DFT results

With r²SCAN+SOC, we obtain for As1 O8 V1 Y2 (#119) a valence spin splitting of 0.00 meV and a conduction spin splitting of 0.00 meV.

With r²SCAN+SOC, we obtain for C16H11FO4 (P-1) a valence spin splitting of 0.00 meV, a valence spin splitting coefficient α of 0.00 eV Å, a conduction spin splitting of 0.00 meV and a conduction spin splitting coefficient α of 0.00 eV Å.

With r²SCAN+SOC, we obtain for Cs1 Rb3 Se2 (#26) a valence spin splitting of 0.00 meV, a valence spin splitting coefficient α of 0.06 eV Å and a conduction spin splitting of 0.00 meV.

Calculations on In1 N1 S2 Th1 (#129) with r²SCAN+SOC yield a valence spin splitting of 0.00 meV, a valence spin splitting coefficient α of 0.00 eV Å, a conduction spin splitting of 0.00 meV and a conduction spin splitting coefficient α of 0.00 eV Å.

Calculations on Lu2 O11 Te4 (#15) with r²SCAN+SOC yield a valence spin splitting of 0.00 meV, a valence spin splitting coefficient α of 0.00 eV Å, a conduction spin splitting of 0.00 meV and a conduction spin splitting coefficient α of 0.00 eV Å.

Calculations on Rb2AgBiCl6 (rubidium silver bismuth chloride) (#87) with r²SCAN+SOC yield a valence spin splitting of 0.00 meV, a valence spin splitting coefficient α of 0.00 eV Å, a conduction spin splitting of 0.00 meV and a conduction spin splitting coefficient α of 0.00 eV Å.

With r²SCAN+SOC, we obtain for O13 Rb2 Zr6 (#12) a valence spin splitting of 0.00 meV, a valence spin splitting coefficient α of 0.00 eV Å, a conduction spin splitting of 0.00 meV and a conduction spin splitting coefficient α of 0.00 eV Å.

With r²SCAN+SOC, we obtain for YCo4Au3O12 (Im-3) a valence spin splitting of 0.00 meV, a valence spin splitting coefficient α of 0.00 eV Å, a conduction spin splitting of 0.00 meV and a conduction spin splitting coefficient α of 0.00 eV Å.